Simulation summary

Calculations on WMoS3Te (space group P3m1) (+1% (0001) biaxial strain) with PBE+D3(BJ) yield a computed smallest direct gap of 1.107 eV.
With r2SCAN, we obtain for pre-perovskite PbTiO3 (space group I4/m) (+2.4% biaxial strain in the (001) plane) an energy relative to the unstrained cell of 4.012 meV/atom and a mean in-plane stress, positive in tension of 2.011 GPa.
Calculations on RuCoSi4 (space group R-3m) (under 5 GPa) with LDA yield a density of states within about 0.2 eV of the Fermi level of 0.342 states/eV per atom.
With PBE+D3+U, we obtain for TmCd (space group Pm-3m) a largest spin moment on one atom of 1.385 μB.
With PBE, we obtain for SnGe (space group R-3m) a lattice constant a of 4.390 Å, a lattice constant c of 21.50 Å, a density of 5.311 g/cm³, a mean distance to the nearest neighbour of 2.595 Å, a shortest distance from Ge to its first shell of neighbours of 2.501 Å and a longest distance from Ge to its first shell of neighbours of 2.689 Å.
With PBE, we obtain for AuCu5Cl6 (space group P3m1) (remark: doubtful: it includes the strain energy of another functional's geometry) a formation energy of -0.3 eV per atom.
Calculations on Mn3SnP (space group R-3m) with PBE yield a density of 6.272 g/cm³, a mean distance to the nearest neighbour of 2.342 Å, a lattice constant a of 5.831 Å, a lattice constant c of 8.483 Å and a mean distance from the P site to its 6 nearest neighbours of 2.198 Å.
With PBE, we obtain for Ga5SbAs4 (space group R3m) a formation energy of -0.3 eV per atom.